According to HSE06+SOC, In0.8125Al0.1875As/MgS0.75Te0.25 on InP(110) (remark: this method failed a lab check: barrier for electrons) has an electron barrier from the first layer into the second of 0.879 eV.
According to r2SCAN+rVV10 with HSE06 band edges, CuAl(112̄) (C2/m)/HfPdSn(110) (F4̄3m) (remark: this method failed a lab check: a barrier's change between two metals on one substrate) has an electron barrier of 0.16 eV and a hole barrier of 0.42 eV.